Simulation summary

crystal; symmetry; case; theory; remark; surface energy [J/m²]
(201)-oriented Ca₃Ga₄O₉ surface; Cmm2; -; r2SCAN; -; 1.37
(110)-oriented GaTi₈N₄ surface; I4/m; -; r2SCAN; -; 2.14
(110)-oriented Ba₅In₆O₁₄ surface; Cmc2₁; -; r2SCAN; -; 0.79
(102̄)-oriented CsH₂PO₃ surface; P2₁/c; -; r2SCAN; -; 0.20
(310)-oriented Zr₂MoSi₂ surface; P4/mbm; -; r2SCAN; -; 2.39
(110)-oriented CaMg₂F₆ surface; C2/m; -; r2SCAN; -; 0.59
AgCuGa2Te2Se2; C2; (12-1) surface; r2SCAN+rVV10; -; 0.47
(001)-oriented Ca₇SnN₆ surface; Ibam; -; r2SCAN; may be polar; 1.37
SrZnBi2; I4/mmm; (102) surface; PBEsol; -; 0.53
(110)-oriented PHS₂ surface; Pna2₁; -; r2SCAN; -; 0.05
TlAg2GaSe4; I-4; (001) surface; r2SCAN+rVV10; -; 0.53
BiSbO4; P-1; (001) surface; r2SCAN; -; 0.61
(107)-oriented Ti₃Al₂ surface; I4/mmm; -; r2SCAN; -; 1.97
(001)-oriented Sr₄V₄O₁₁ surface; C2; -; r2SCAN; -; 0.99
Nb2Sb24O41; P222; (101) surface; r2SCAN; perhaps lowered by a distortion; 0.28
Fe3Ni; P63/mmc; (10-10) surface; r2SCAN; perhaps lowered by a distortion; 2.13
HfOS; P213; (110) surface; r2SCAN; -; 1.01
(101)-oriented LaZn₂PN₄ surface; I4̄2m; -; r2SCAN+rVV10; may be polar; 2.47
(110)-oriented MnGa₄ surface; Im3̄m; -; r2SCAN; -; 1.31
Sc5SiTe4; I4/m; (310) surface; r2SCAN+rVV10; -; 0.67
(100)-oriented PbPd₂O₄ surface; I4₁/a; -; PBEsol; -; 1.24
(112̄0)-oriented Sr₅Cr₅O₁₄ surface; R3̄m; -; r2SCAN; -; 1.19
(010)-oriented Ho₅SiS₅ surface; C2/m; -; r2SCAN; -; 0.68
(110)-oriented Ta₈Ir surface; I4/mmm; -; r2SCAN+rVV10; -; 2.92
(112)-oriented Sr₂Pt₂Cd surface; Immm; -; r2SCAN+rVV10; -; 0.87
(001)-oriented Ca₄GaSi₃ surface; Pmm2; -; r2SCAN; -; 0.53
(100)-oriented chalcopyrite ZnSiP₂ surface; I4̄2d; -; r2SCAN; -; 1.13
(101̄3)-oriented LaZnSn surface; P6₃/mmc; -; r2SCAN+rVV10; -; 1.20
(001)-oriented BiScSe₃ surface; Pnma; -; r2SCAN+rVV10; -; 0.25
(100)-oriented Nb₁₃In₃ surface; Amm2; -; r2SCAN; -; 1.98
1T-FeCl2; P-3m1; (11-22) surface; r2SCAN+rVV10; -; 0.31
(112)-oriented NaErF₄ surface; I4₁/amd; -; r2SCAN; -; 0.47